Simulation summary

Ti6MoGa (P-6m2); r2SCAN meta-GGA; mean Bader basin volume (Ti): 13.6 Å³; mean Bader basin volume (Mo): 28.6 Å³; mean Bader basin volume (Ga): 22.2 Å³
Ca2Rh3CuGe4 (P-4m2); r2SCAN meta-GGA; permittivity at 633 nm (ε1): -10; permittivity at 633 nm (ε2): 8.0